| compound | symmetry | functional | result | observed |
|---|---|---|---|---|
| Al9 Ba1 Mn2 | P6/mmm, #191 | SevenNet-0 (machine-learned potential) | VRH shear modulus G 23.62 GPa; Hill Young's modulus E_H 64.31 GPa; C11 117.3 GPa; C12 83.15 GPa; C13 54.54 GPa; C33 92.93 GPa | - |
| N1 Ta1 V1 | P3m1, #156 | PET-OMat-S (machine-learned potential) | VRH shear modulus G 90.79 GPa; Hill Young's modulus E_H 241.1 GPa; C11 391.0 GPa; C12 136.8 GPa; C13 163.9 GPa; C33 388.2 GPa | - |
| Cu2 La1 O4 Y1 | P-3m1, #164 | PBEsol | VRH shear modulus G 28.58 GPa; Hill Young's modulus E_H 79.30 GPa; C11 168.1 GPa; C12 72.27 GPa; C13 88.94 GPa | - |
| ordered In0.6Ga0.4As0.6P0.2Sb0.2 | Cm, #8 | SevenNet-l3i5+D3(BJ) (machine-learned potential) | VRH shear modulus G 21.72 GPa; Hill Young's modulus E_H 57.64 GPa; highest phonon frequency at q = 0 for the cell used in the calculation 330.5 cm⁻¹; alloy formation enthalpy from the R3m parent compounds In3Ga2P4Sb and In3Ga2As4Sb 3.530 meV atom⁻¹; ν_H 0.327; theoretical Vickers hardness (H_v, empirical model) 3.280 GPa | - |
| Hf2 O12 Y4 Zr1 | P1, #1 | SevenNet-l3i5+D3(BJ) (machine-learned potential) | VRH shear modulus G 76.66 GPa; Hill Young's modulus E_H 199.0 GPa; highest phonon frequency at q = 0 for the cell used in the calculation 715.6 cm⁻¹; alloy formation enthalpy from the P-1 parent compounds Y4Zr3O12 and Y4Hf3O12 -1.804 meV atom⁻¹; ν_H 0.298; longitudinal sound speed in the polycrystalline material 6.373 km/s | - |
| Ti2WMn3 | P4/mmm | SevenNet-l3i5 (machine-learned potential) | VRH shear modulus G 60.97 GPa; Hill Young's modulus E_H 169.3 GPa; C11 296.1 GPa; C12 239.9 GPa; C13 208.5 GPa; C33 374.5 GPa | - |
| Sr3Au2Pb4 | C2/m | MACE-MPA-0 (machine-learned potential) | VRH shear modulus G 11.23 GPa; Hill Young's modulus E_H 30.08 GPa; highest phonon frequency at q = 0 for the cell used in the calculation 108.7 cm⁻¹; ν_H 0.339; longitudinal sound speed in the polycrystalline material 2.295 km/s; transverse acoustic velocity v_T in polycrystalline form 1.132 km/s | - |
| Cu1 Rh3 Zn2 | Cmmm, #65 | PET-OMat-S (machine-learned potential) | VRH shear modulus G 61.91 GPa; Hill Young's modulus E_H 165.8 GPa; ν_H 0.339; longitudinal sound speed in the polycrystalline material 4.983 km/s; transverse acoustic velocity v_T in polycrystalline form 2.457 km/s; Debye temperature derived from elastic moduli 344.3 K | - |
| Ag1 As1 Ga2 Se2 | F222, #22 | PET-OMat-S (machine-learned potential) | VRH shear modulus G 22.82 GPa; Hill Young's modulus E_H 59.77 GPa; ν_H 0.310; longitudinal sound speed in the polycrystalline material 3.964 km/s; transverse acoustic velocity v_T in polycrystalline form 2.082 km/s; Debye temperature derived from elastic moduli 236.3 K | - |
| Al8 Ni1 Pt3 Ru4 | I4/mmm, #139 | SevenNet-l3i5 (machine-learned potential) | VRH shear modulus G 41.37 GPa; Hill Young's modulus E_H 115.4 GPa; highest phonon frequency at q = 0 for the cell used in the calculation 442.6 cm⁻¹; alloy formation enthalpy from the P4/mmm parent compounds RuPtAl2 and RuNiAl2 1.841 meV atom⁻¹; ν_H 0.395; longitudinal sound speed in the polycrystalline material 4.976 km/s | - |
| Br5 Cs2 In1 | P4/mmm, #123 | HSE06 | VRH shear modulus G 4.22 GPa; Hill Young's modulus E_H 10.95 GPa; C11 16.29 GPa; C12 1.43 GPa; C13 4.55 GPa; C33 34.47 GPa | - |
| Ag1 Ca2 Mg1 Sr2 | P-1, #2 | PET-OMat-S (machine-learned potential) | VRH shear modulus G 5.24 GPa; Hill Young's modulus E_H 14.40 GPa; highest phonon frequency at q = 0 for the cell used in the calculation 187.6 cm⁻¹; ν_H 0.375; longitudinal sound speed in the polycrystalline material 3.051 km/s; transverse acoustic velocity v_T in polycrystalline form 1.365 km/s | - |
| Al2 Co3 Ga2 | R-3m, #166 | SevenNet-0 (machine-learned potential) | VRH shear modulus G 46.71 GPa; Hill Young's modulus E_H 127.1 GPa; C11 230.4 GPa; C12 123.3 GPa; C13 101.8 GPa; C33 252.5 GPa | - |
| Cu1 Ir1 Ti4 | P4/mmm, #123 | SevenNet-l3i5 (machine-learned potential) | VRH shear modulus G 38.54 GPa; Hill Young's modulus E_H 105.9 GPa; C11 201.5 GPa; C12 154.4 GPa; C13 125.5 GPa; C33 132.6 GPa | - |
| Zn4Al | C2/m | PET-OMAD-S (machine-learned potential) | VRH shear modulus G 18.75 GPa; Hill Young's modulus E_H 52.31 GPa; ν_H 0.395; longitudinal sound speed in the polycrystalline material 4.062 km/s; transverse acoustic velocity v_T in polycrystalline form 1.692 km/s; Debye temperature derived from elastic moduli 233.0 K | - |
| ordered Sc0.625Al0.375N | P4mm, #99 | PBEsol | VRH shear modulus G 168.5 GPa; Hill Young's modulus E_H 402.6 GPa; C11 403.8 GPa; C12 110.9 GPa; C13 130.6 GPa | - |
| Co4 Cu1 Pt5 | Cm, #8 | EAM (force field) | VRH shear modulus G 49.17 GPa; Hill Young's modulus E_H 136.4 GPa; highest phonon frequency at q = 0 for the cell used in the calculation 279.5 cm⁻¹; ν_H 0.387; longitudinal sound speed in the polycrystalline material 4.037 km/s; transverse acoustic velocity v_T in polycrystalline form 1.734 km/s | - |
| ordered Cd0.5Hg0.5In4Sb4Se | Cm, #8 | PET-OMat-S (machine-learned potential) | VRH shear modulus G 16.45 GPa; Hill Young's modulus E_H 43.20 GPa; highest phonon frequency at q = 0 for the cell used in the calculation 189.3 cm⁻¹; ν_H 0.313; longitudinal sound speed in the polycrystalline material 3.307 km/s; transverse acoustic velocity v_T in polycrystalline form 1.724 km/s | - |
| SrYAu2Zn2 | P-3m1 | PET-OMAD-S (machine-learned potential) | VRH shear modulus G 21.46 GPa; Hill Young's modulus E_H 57.54 GPa; C11 114.6 GPa; C12 63.93 GPa; C13 38.49 GPa; C33 65.48 GPa | - |
| ordered Tl2S0.5Te0.25Se0.25 | P-1, #2 | PET-MAD-S 1.6 (machine-learned potential) | VRH shear modulus G 9.04 GPa; Hill Young's modulus E_H 23.07 GPa; highest phonon frequency at q = 0 for the cell used in the calculation 173.7 cm⁻¹; alloy formation enthalpy from the C2/m parent compounds Tl4SSe and Tl4STe 2.503 meV atom⁻¹; ν_H 0.276; longitudinal sound speed in the polycrystalline material 1.911 km/s | - |
| zinc(II) selenide | Cmc2_1, #36 | r2SCAN | VRH shear modulus G 29.45 GPa; Hill Young's modulus E_H 76.76 GPa; ν_H 0.303; longitudinal sound speed in the polycrystalline material 4.449 km/s; transverse acoustic velocity v_T in polycrystalline form 2.365 km/s; Debye temperature derived from elastic moduli 277.6 K | ZnSe (F-43m): shear modulus = 29.1 GPa, Young's modulus = 67.2 GPa (polycrystal, 298 K, chemical vapour deposited), Poisson's ratio = 0.28 (polycrystal, CVD), longitudinal speed of sound = 4.58 km/s, transverse speed of sound = 2.46 km/s, Debye temperature = 271 K (calorimetric, extrapolated to 0 K) |
| Ag3 Ba4 Pb4 Zn1 | Imm2, #44 | SevenNet-l3i5 (machine-learned potential) | VRH shear modulus G 12.79 GPa; Hill Young's modulus E_H 33.87 GPa; highest phonon frequency at q = 0 for the cell used in the calculation 118.8 cm⁻¹; alloy formation enthalpy from the P63/mmc parent compounds BaZnPb and BaAgPb -1.582 meV atom⁻¹; ν_H 0.324; longitudinal sound speed in the polycrystalline material 2.638 km/s | - |
| Ca3Ni7Si2 | R-3m | MACE-MPA-0 (machine-learned potential) | VRH shear modulus G 42.26 GPa; Hill Young's modulus E_H 109.3 GPa; C11 139.1 GPa; C12 54.40 GPa; C13 60.39 GPa; C33 170.2 GPa | - |
| Hf1 Zn3 Zr2 | P4/mmm, #123 | PET-OMat-S (machine-learned potential) | VRH shear modulus G 39.56 GPa; Hill Young's modulus E_H 105.7 GPa; C11 130.2 GPa; C12 96.63 GPa; C13 96.27 GPa; C33 131.1 GPa | - |